First-principles data

With transition-state theory on RPBE//r²SCAN+rVV10, we obtain for the reaction (O)2Al(OiPr)* + H2O → (O)2Al(OH)* + iPrOH (co-reactant's ligand exchange; following O-H* + AlMe2(OiPr) → O-AlMe(OiPr)* + CH4 and then O-H* + O-AlMe(OiPr)* → (O)2Al(OiPr)* + CH4; the grafted Al is bonded to two O, one OH and one Si of the surface) on a-SiO2 (4.1 OH/nm²) (1.45 nm² supercell) (remark: r2SCAN+rVV10 missed its lab check on barriers; one patch of a glass that a learned potential made; the products lie above the transition state) a log10 of the rate constant of crossing the barrier in s⁻¹ (from the adsorbed state, 100 °C) of 8.9, a log10 of the rate constant of crossing the barrier in s⁻¹ (from the adsorbed state, 200 °C) of 9.6, a log10 of the rate constant of crossing the barrier in s⁻¹ (from the adsorbed state, 300 °C) of 10.0 and a log10 of the rate constant of crossing the barrier in s⁻¹ (from the adsorbed state, 400 °C) of 10.4.

Calculations on the etch step (*N)2(*NH)Si(OH) + H2O(g) + H2O(g) → (*N)2Si(OH)2···*NH2 + H2O(g) (H2O adding across the Si-N back bond (to *NH), with a second H2O as the proton's relay) on OH/NH-terminated β-Si3N4(0001) (6.0 OH/nm², 6.0 NH/nm²) (1.50 nm² surface cell) with transition-state theory on RPBE//r²SCAN+rVV10 (remark: r2SCAN+rVV10 missed its lab check on barriers; a higher saddle may lie on the way; the surface is metastable, as it has a lower form) yield a log10 of the rate constant of crossing the barrier in s⁻¹ (from the adsorbed state, 25 °C) of -39.7, a log10 of the rate constant of crossing the barrier in s⁻¹ (from the adsorbed state, 250 °C) of -17.7 and a log10 of the rate constant of crossing the barrier in s⁻¹ (from the adsorbed state, 600 °C) of -6.1.